Computed values

| compound | space group | case | functional | remark | result |
|---|---|---|---|---|---|
| Ru solute occupying a host-atom site in the Σ5 (210)/[001] symmetric tilt GB of fcc Cu | - | one ruthenium atom for every 0.14 nm² of grain boundary, elongated normal to it at 0 K with transverse dimensions constrained, 30-site bicrystal of least width 3.6 Å, boundaries separated by 12 Å, strain based on the clean bicrystal's length, positive values tensile | RPBE | - | normal traction at 0% strain -0.5 GPa; normal traction at 3% strain 4.3 GPa; normal traction at 6% strain 8.1 GPa; normal traction at 9% strain 10.9 GPa; normal traction at 12% strain 13.0 GPa; normal traction at 15% strain 14.5 GPa |
| gaseous NbCl | - | name: niobium monochloride | binary-encounter-Bethe (BEB) theory on G0W0 levels//ωB97X-D3(BJ) | not checked against measurements | total electron-impact ionization cross section at 50 eV 10.7 Å²; total electron-impact ionization cross section at 70 eV 10.7 Å²; total electron-impact ionization cross section at 100 eV 9.95 Å²; total electron-impact ionization cross section at 200 eV 7.51 Å²; total electron-impact ionization cross section at 500 eV 4.26 Å²; total electron-impact ionization cross section at 1000 eV 2.54 Å² |
| Si(110):H (1 H per top Si) | - | etch step H2O2(g) → H2O (near the surface, with no covalent bond to it) + O (on the site's own Si and its neighbour H), with the surface's Si-H parted (the first reaction of H2O2 near the Si-Si back bond of (*Si)(*SiH)2SiH), simulation box with 1.25 nm² in-plane area | r2SCAN+rVV10 | - | TS bond distance of the O–O bond cleaved in the reaction 1.82 angstrom; lower bound for the imaginary wavenumber at the transition state 561 1/cm |
| pristine monoclinic HfO2(-111) | - | Cl atom (bonded to Si, and to Hf of the surface; Cl-Si 2.15 Å, Cl-surface Hf 2.83 Å) of intact adsorbed Si2Cl6, adsorption density 0.76 nm⁻² | HSE06 ΔSCF on r2SCAN+rVV10 geometries | its lab check passed, but had no case like this; at best metastable, as a reacted form is lower | BE(Cl 2p3/2) relative to E_vac of the surface prior to adsorption (single-line experimental calibration) 205.11 eV |
| interstitial H in amorphous In-Ta oxide (In:Ta = 5:1) | - | - | DFT (r2SCAN) | a learned potential made the glass; not checked against measurements; in r2SCAN it would probably ionise first at most sites | spread (1σ) over sites in the smallest single-hop diffusion barrier of H among the cations, charge state -1 0.32 eV |
| zinc-blende GaP | F-43m | N on P's site next to a vacancy of Ga, charge -1, spin 1, about C3v symmetry, nucleus: P with 3 Ga at 2.34 to 2.36 Å, with the most spin, mean of 3 alike | PBEsol on HSE06 geometries | the isotropic part lacks core polarization; in a test radical the isotropic part was over 25% off the all-electron value | isotropic ³¹P hyperfine coupling constant 202 MHz; ³¹P anisotropic hyperfine coupling constant b (A∥ = a + 2b) 59.8 MHz |
| hydroxyl-covered α-Al2O3(0001) bearing 5.1 bridging and 5.1 terminal OH per nm² | - | C atom (in C2H8N, which has no bond to the surface; bonded to 3 H and N; one of 2 alike) of reacted HNMe2 (turned into C2H8N (with H from the slab, with no bond to the surface)), adsorption density 0.73 nm⁻² | HSE06 ΔSCF on r2SCAN+rVV10 geometries | not checked against measurements; other products may be lower | ΔBE(C 1s) relative to C bonded to 3 H and N in HNMe2(g) 1.23 eV |
| the reaction MoH2Cp2* → MoH2(cyclo[CCHCHCHCH])(Cp)* + H* on Mo(110) precovered with 11.4 O per nm² | - | 1.75 nm² cell | r2SCAN+rVV10//rev-vdW-DF2 | the same calculation in rev-vdW-DF2 missed its lab check on clean surfaces' barriers; the layer has a lower arrangement that the search missed; the barrier may be far too high, as the path may not begin at the reactant's lowest pose | apparent activation barrier, referenced to the gas-phase reactant -1.69 eV |
| α-Ga2O3 in space group R-3c with Ce on 1.56% of its Ga sites, N(Ce) = 6.5×10²⁰ cm⁻³ | - | host at its undoped r2SCAN lattice constants, with an ordered array of neutral impurities | DFT (r2SCAN) | not checked against measurements; dopant states pin the Fermi level, so the carrier count is an estimate | change in the Fermi level's height above the CBM on including SOC (rigid bands of the undoped host filled with as many electrons) 0.000 eV |
| amorphous ternary oxide containing indium and gallium in a mole ratio of 1 to 2 | - | O atom (bonded to 2 In and 2 Ga; 2.55 Å from the defect) at an O vacancy (charge +2; the missing O was bonded to 1 In and 2 Ga; nearest metals Ga at 2.1 Å, Ga at 2.4 Å, Ga at 2.8 Å, In at 3.2 Å and Ga at 3.4 Å) | DFT (r2SCAN) | such values missed their lab check; a learned potential made the glass; includes a lasting rearrangement of the glass | ¹⁷O quadrupole coupling constant (C_Q) -3.59 MHz; asymmetry parameter of the nuclear quadrupole interaction 0.30 |
| aqueous cleavage of the Si-H bond of SiH(CH3)2-H (a cluster model of hydrogen-rich SiC or SiCO) by water | - | microsolvated by 3 additional waters, in pure water, direct adduct-free channel | r2SCAN-D4/SMD//B3LYP-D4 | this method missed its lab check | free energy of activation ΔG_act (25 °C, max. rise from reactants or any prior minimum) 129.5 kJ mol⁻¹; log10 of the Eyring rate constant per bond (s⁻¹) in pure water at 25 °C -9.9 |
| an O vacancy with added H near the interface of amorphous Al2O3 on amorphous SiO2 | - | 2.1 Å into the amorphous Al2O3 from interface 1 | hybrid DFT (HSE06) | one site in one model; this method missed its lab check | isotropic HFCC (27Al) of the atom with the largest spin population, charge state 0 799.2 MHz |
| amorphous InGaZnO4 with a low mass density of 5.24 g cm⁻³ | - | O atom (neighbours Zn at 1.95 Å (which has 4 O), In at 2.08 Å (5 O), In at 2.13 Å (5 O)), sample 8, generated by quenching, no defect introduced, smeared by 1 eV, energy axis anchored to the peak position measured for ZnO | LAK with a full core hole on r2SCAN geometries | such values missed their lab check; a learned potential made the glass | O K-edge absorption onset at a cross section of 0.25 Mb 531.31 eV; centre of gravity of the oxygen K-edge X-ray absorption spectrum over 528–548 eV 538.18 eV; E_peak (O K-edge XAS, peak 1 of 3) 533.5 eV; absorption peak position E_peak at the O K edge (peak 2 of 3) 536.2 eV; O K-edge XANES peak position (peak 3 of 3) 543.7 eV |
| 4H-SiC | - | Si–P complex (Si_{C}–P_{C}), 4H polytype, charge +1, Cs symmetry, atom: the defect's Si, with 4 Si as neighbours | DFT (r2SCAN) | - | Einstein wavenumber ν̃_E in the stiffest direction with the remaining atoms held fixed 543 1/cm; second-highest vibrational wavenumber from the single-atom partial Hessian (all other atoms frozen) 523 1/cm; Einstein wavenumber along the softest principal axis (all other atoms fixed) 495 1/cm |
| adsorbate-free Ir (111) facet | - | C atom (in C7H9Ru; bonded to H, 2 C and Ru; one of 4 alike) of the adsorbed product of the step Ru(EtCp)2 → Ru(EtCp)* + EtCp*, adsorption density 0.98 nm⁻² | PBEsol ΔSCF on r2SCAN+rVV10 geometries | its lab check passed, but had no case like this; the product may have lower forms | binding energy of the C 1s photoemission line (zero at the Fermi level, calibrated using one measured line) 284.47 eV |
| amorphous In-Ga-Zn-O (In:Ga:Zn = 1:4:1) | - | O atom (bonded to 3 Ga; 2.90 Å from the defect) at interstitial H (charge -1; as a hydroxyl; nearest metals Ga at 2.5 Å, Zn at 2.5 Å, Ga at 2.5 Å, Ga at 2.5 Å and Ga at 2.7 Å) | HSE06 on r2SCAN geometries | such values missed their lab check; a learned potential made the glass; metals trap two of the electrons, and in HSE06 such forms are almost never as stable as charge +1; includes a lasting rearrangement of the glass | ¹⁷O quadrupole coupling constant (C_Q) -3.88 MHz |
| a-AlN | - | reaction Al-N + H2S → Al-SH + H-N of one molecule with one Al-N bond, lowest-lying among such bonds considered | r2SCAN+rVV10 | barely checked against measurements; a learned potential made the glass; probably about 0.2 eV too low, to judge by coupled cluster on molecules; the search is unsure in glasses with a metal; the molecule may have easier ways to react; the attacked bond doesn't fully break | transition-state energy relative to the gas-phase molecule and pristine glass 1.87 eV |
| amorphous Ga-Zn oxide (Ga:Zn = 1:2) | - | O atom (bonded to 2 Ga and 2 Zn; 2.80 Å from the defect) at interstitial H (charge -1; as H on metal; nearest metals Zn at 1.7 Å, Ga at 1.7 Å, Zn at 2.7 Å, Zn at 3.0 Å and Zn at 3.1 Å) | LAK on r2SCAN geometries | such values missed their lab check; a learned potential made the glass; usually not the lowest form at this charge | ¹⁷O quadrupole coupling constant (C_Q) -1.99 MHz |
| amorphous SiO2 surface with OSiMe3 and OH densities of 2.1 and 2.1 nm⁻², respectively | - | surface C atom (bonded to 3 H, and to C of the adsorbate; 1.0 Å above the adsorbate-free surface's top heavy atom) beside reacted EtCOOH (turned into C4H9O2 (with CH3 from the slab, on Si)), adsorption density 0.69 nm⁻² | r2SCAN ΔSCF on r2SCAN+rVV10 geometries | its lab check passed, but had no case like this; one small patch, and a learned potential made the glass; the surface is metastable, as it has a lower form; other products may be lower | BE(C 1s) relative to E_vac of the surface prior to adsorption (single-line experimental calibration) 289.68 eV |
| amorphous Ga2O3 | - | Ga atom (bonded to 5 O; 3.97 Å from the defect) at interstitial H (charge -1; as H on metal; nearest metals Ga at 1.5 Å, Ga at 2.6 Å, Ga at 3.4 Å, Ga at 3.4 Å and Ga at 3.5 Å) | HSE06 on r2SCAN geometries | such values missed their lab check; a learned potential made the glass; usually not the lowest form at this charge; the sign means little, as η is near 1 | gallium-71 quadrupolar coupling C_Q -6.9 MHz |
| amorphous In-Ga-Zn-O (In:Ga:Zn = 5:1:3) | - | O atom (neighbours Ga at 1.82 Å (which has 4 O), Zn at 1.99 Å (4 O), In at 2.10 Å (5 O); 2.57 Å from the defect) at an O vacancy (charge +2; the missing O was bonded to 2 In and 1 Ga; nearest metals In at 1.4 Å, In at 2.5 Å, Zn at 2.9 Å, Ga at 3.0 Å and Zn at 3.3 Å) | DFT (r2SCAN) | such values missed their lab check; a learned potential made the glass; includes a lasting rearrangement of the glass | ¹⁷O quadrupole coupling constant (C_Q) 6.07 MHz; asymmetry parameter of the nuclear quadrupole interaction 0.19 |
| amorphous In-Ga-Zn-O (In:Ga:Zn = 2:1:3) | - | In atom (with a share of the trapped electrons; neighbours O at 2.17, 2.25, 2.26 and 2.42 Å; nearest metal Zn at 2.65 Å; 3.68 Å from the defect) at an O vacancy holding one H (charge -1; as H on metal; the missing O was bonded to 3 In and 1 Zn; nearest metals In at 2.0 Å, In at 2.1 Å, Zn at 2.4 Å, Zn at 3.2 Å and Zn at 3.2 Å) | r2SCAN ΔSCF | not checked against measurements; a learned potential made the glass; it may ionize in a larger cell; metals trap two of the electrons, and in HSE06 such forms are almost never as stable as charge +1; includes a lasting rearrangement of the glass; without the cell's charged background, about 0.2 eV higher per unit of positive charge | ΔBE(In 3d) relative to the In mean in the defect-free film -0.59 eV |
| interstitial carbon near the interfaces of SiO2 with the two polar faces of 4H-SiC (model 3) | - | 4.8 Å past interface 1 into amorphous SiO2 on the 4H-SiC(0001) Si face, bonds to 1 O and 1 Si when charged +2, to 1 O and 2 Si when charged -2 | TASK | one site in one model; a metastable level in HSE06; includes a wider rearrangement of the stack; the defect moves or rebonds away from this site; its depth differs with its charge; the same calculation in HSE06 missed its lab check | E(+2/+1) − EV in terms of the 4H-SiC valence band edge 0.29 eV |
| gaseous InH2(PH3) | - | name: dihydrido(phosphine)indium | binary-encounter-Bethe (BEB) theory on G0W0 levels//ωB97X-D3(BJ) | not checked against measurements | k_ion (Maxwellian electrons, kBT = 2 eV) 1.1e-15 m³/s; k_ion (Maxwellian electrons, kBT = 3 eV) 5.4e-15 m³/s; k_ion (Maxwellian electrons, kBT = 5 eV) 2.4e-14 m³/s; k_ion (Maxwellian electrons, kBT = 10 eV) 9.7e-14 m³/s |